## gallium nitride (GaN), P incorporated on the N sublattice complexed with F incorporated on the N sublattice, defect charge +2, Cs point symmetry
RPBE at r²SCAN's lattice results
mean P–Ga distance over 4 neighbors of the defect P atom in a 72-site cell with one k-point: 2.204 Å
mean F–Ga distance over 4 neighbors of the defect F atom in a 72-site cell with one k-point: 2.198 Å